DFT results

crystal & symmetry & case & functional & remark & conduction-band effective mass [m_e] \\
\hline
LaCuSTe & P21/c & (010) biaxial strain, ε = -1.5% & PBE+D3 & - & 0.25 \\
TiSnSi2O8 & P3 & external pressure of 4 GPa & optB88-vdW & - & 2.77 \\
NaLi2F3 & Immm & - & DFT-PBEsol & - & 0.71 \\
YSc2In2N5 & R3m & (0001) biaxial strain, ε = -3% & WC & - & 0.49 \\
ordered Ge0.75Si0.25O2 & C2/m & - & LDA+U & - & 0.30 \\
ordered Sn0.75Ge0.25O & Cm & - & GLLB-SC & doubtful: the cell's symmetry or starting geometry may have kept it from a lower structure & 0.35 \\
HfPtS4 & P2/m & - & rev-vdW-DF2 & - & 0.43 \\
Hf3S4Se2 & - & sheet, +1.5% biaxial strain in its plane & GLLB-SC & doubtful & 0.48 \\
AlPO4 & I-4 & +2.4% [110] uniaxial strain & AM05 & - & 1.44 \\
ordered MgIn0.5Al1.5O4 & Cm & (100) biaxial strain, ε = -0.8% & PBEsol+D3(BJ) & - & 0.34 \\
vacancy-ordered double perovskite Rb2SnBr6 & - & (110) biaxial strain, ε = +1% & DFT-PBEsol & - & 0.39 \\
ZrSiC2 & P3m1 & - & DFT-PBE & doubtful: the gap is so narrow that the bands may be inverted & 0.58 \\
Cd3HgZn2Te6 & Cm & - & DFT-r2SCAN & - & 0.08 \\
Mn3SO6 & R3 & - & DFT-PBEsol & - & 0.38 \\
ordered ZnS0.6Se0.4 & R3m & - & DFT (LDA) & - & 0.14 \\
Ge3HfO8 & Immm & uniaxial strain ∥ [010]: +1.5%, transverse dimensions constant & GLLB-SC & - & 0.31 \\
CaSO4 & F-43m & - & DFT-PBEsol & - & 0.71 \\
BaPbTiO4 & I4mm & - & LDA+U & doubtful & 0.69 \\
ordered Mg0.25Cd0.75S0.375Se0.625 & Cm & (001) biaxial strain, ε = +1% & DFT-PBE & - & 0.11 \\
YScAlN3 & P3m1 & - & DFT-PBE & - & 0.29 \\
TiSi3O8 & P3 & external pressure of 1.5 GPa & DFT-PBEsol & doubtful & 3.49 \\
ordered MoS1.75Se0.25 & P3m1 & - & GFN1-xTB (tight binding) & doubtful: it relaxed to a cell whose proportions differ from the given one's by over 8% & 0.81 \\
ordered KTa0.5Nb0.5O3 & R3m & - & DFT-r2SCAN & - & 0.52 \\
Bi2FeAlO6 & R3 & +2% [0001] uniaxial strain & DFT-PBE & doubtful & 6.34 \\
InAl3N4 & Cm & - & SCAN & - & 0.26 \\
MnZrO3 & R-3 & -1.6% [1-100] uniaxial strain & DFT-PBEsol & doubtful & 2.20 \\
Sr2HfPbO6 & Fm-3m & - & DFT (LDA) & - & 0.32 \\
In2GaAl3P6 & P-4m2 & (110) biaxial strain, ε = -3% & DFT-r2SCAN & doubtful & 0.35 \\
CsAgCl2 & P-3m1 & - & rSCAN & - & 0.36 \\
SnGeO2 & Cmc21 & at 4.5 GPa & rev-vdW-DF2 & - & 0.32 \\
ordered Ba0.5Sr0.5ZnOS & Amm2 & -2.25% (001) biaxial strain, out-of-plane dimension fixed & DFT-PBEsol & - & 0.42 \\
ordered Ga0.5Al0.5Sb0.25As0.75 & Fmm2 & [001], [010] shear strain component = +3.6% & WC & - & 0.13 \\